With r2SCAN+rVV10, we obtain for the reaction SiH2(g) → SiH2* (addition to dangling bonds; the Si atom bridges the two sites) at two neighbouring rebonded atoms at a step's foot (bare Si and bare Si) on otherwise H-covered Si(001)-2×1 with rebonded SB steps (4.73 nm² cell) (remark: not checked against measurements; a structure isn't fully relaxed) a reaction energy with the separated reactants as the zero of energy, to the product of -4.07 eV.

With ωB97M-V//ωB97X-D3(BJ), we obtain for gas-phase negative ion formation via e⁻ + WCl₂Br₃ → WClBr₃⁻ + Cl (remark: not checked against measurements; far from the other functionals) a 0 K thermochemical limit for the reaction of 0.13 eV.

Calculations on the reaction Si(CH3)3(OC(CF3)(CHC(CF3)(O)))* → Si(CH3)2(OC(CF3)(CHC(CF3)(O)))* + CH3* on Ru(0001) with RPBE//rev-vdW-DF2 yield a transition-state energy relative to the gas-phase reactant of 1.27 eV.

With r2SCAN+rVV10, we obtain for the reaction O-H* + Hf(OiPr)4 → O-Hf(OiPr)3* + iPrOH (Hf(OiPr)4 = tetraisopropoxohafnium) at a full inhibitor layer of bis(dimethylamino)dimethylsilane (bound by SiMe2(NMe2)2 + H* → SiC4H12N* + C2H7N; 2.1 per nm²), less one molecule per cell, on amorphous SiO₂ with 4.1×10¹⁴ OH/cm² (1.45 nm² of surface per supercell) (remark: not checked against measurements; one patch of a glass that a learned potential made; the reference layer relaxed to a lower form; the slab has a lower form) a ΔE, separated reactants → adsorbed products of -1.77 eV.

With one-shot HSE06 on r2SCAN+rVV10 orbitals and geometries, we obtain for a free-standing (011) slab of monoclinic (P21/c) ZrO₂ with 12 cation layers (no adsorbates) (remark: not checked against measurements; the k-mesh can miss a band edge) a VBM depth below the mean vacuum level of the two faces of 7.05 eV, an electron affinity E_vac − E_C (avg. of both sides) of 1.69 eV and a theoretical band-gap energy (counting any surface states) of 5.36 eV.

With PBE0-D3(BJ)//ωB97X-D3(BJ), we obtain for the gas-phase dissociative ionization e⁻ + InOF → InF⁺ + O + 2 e⁻ (remark: not checked against measurements) a 0 K thermochemical limit for the reaction of 11.80 eV.

Calculations on the reaction Hf(NMe2)4 → HfC8H24N4(H)* (in which the surface's O-H bond parts, with what it took from the surface in brackets; Hf(NMe2)4 = tetrakis(dimethylamido)hafnium) at a full inhibitor layer of pivalic acid (bound by tBuCOOH + OH* → C5H9O2* + H2O; 3.3 per nm²) on amorphous HfO₂ with 6.7×10¹⁴ OH/cm² (1.19 nm² of surface per supercell) with r2SCAN+rVV10 (remark: an unconfirmed saddle; one patch of a glass that a learned potential made) yield a reacting N···H separation at the transition state of 1.36 Å and a reacting O···H separation at the transition state of 1.22 Å.

Calculations on gaseous [Ga(NHMe)3]2 with PBE0-D3(BJ) yield a dipole moment μ of 0.70 D, an ε_HOMO of -5.76 eV, a theoretical ε_LUMO − ε_HOMO of 5.39 eV, an E_ZPE of 858.8 kJ mol⁻¹, a S°_298 of 677 J/(mol K) and a strongest infrared absorption peak, harmonic wavenumber of 3034 cm^-1.

Calculations on H2S adsorbed on hydroxylated bixbyite Y2O3(111), with 3.1 bridging OH per nm² (coverage 0.52 per nm², reacted: split into SH (on Y) and H (on O), 1 S-H bond opened) with HSE06-D3//r2SCAN+rVV10 (remark: not checked against measurements; other products may be lower) yield a ΔE_ads, reactive, from the gas phase (exothermic < 0) of -2.18 eV.

Calculations on one N2 molecule in sp²-bonded amorphous phase of BN (site of lowest insertion energy in one supercell, nearest atom of the unperturbed glass 3.23 Å from its center, tightest contact N–B 3.07 Å) with r2SCAN+rVV10 (remark: not checked against measurements; the glass is a bond-switching model; for the intact gas, which may also react with the glass) yield a solution energy (relative to the free gas, negative if bound) of -0.40 eV and a vibrational zero-point contribution to the solution energy E_sol of 0.02 eV.

Calculations on initially bare Al(110), after adsorbing 17.8 H per nm² (0.90 nm² cell) with r2SCAN+rVV10 (remark: a rebuilt layer, which a real surface needn't reach; from a provisional projection) yield an average back-bond ICOHP to Al before surface modification (bonds that stay intact, surface Al that receives 4 added H) of -2.26 eV and a post-modification mean ICOHP of surviving Al-Al back bonds at surface Al bonded to 4 added H of -1.80 eV.

With PBEsol + Kubo-Greenwood, we obtain for Si lattice sites left vacant at random in rhodium monosilicide (space group P2₁3) (12% of Si sites, equivalent to 6.2 per 100 total lattice sites, no thermal vibrations, isotropic average) (remark: not checked against measurements; unreliable and perhaps mostly an artifact, as the method gives even the perfect crystal a sizable resistivity; the host has few or slow carriers, so it may be off severalfold) a residual resistivity ρ_0 of 143 μΩ·cm and a specific residual resistivity of the defects ρ_0/c of 23 μΩ cm per % of sites.